Simulation summary

crystal  space group  case  theory  typical distance from V to the nearest V [Å]  typical distance from V to the nearest Al [Å]  typical distance from V to the nearest Ni [Å]  typical distance from Al to the nearest Al [Å]  typical distance from Al to the nearest Ni [Å]  typical distance from Ni to the nearest Ni [Å]
NiAl  Pm3̄m  V randomly substituted for Al, 11.8 per 100 lattice sites, or 24% of the Al sites, begun with parallel moments  PBEsol  2.74  2.83  2.44  2.83  2.45  2.78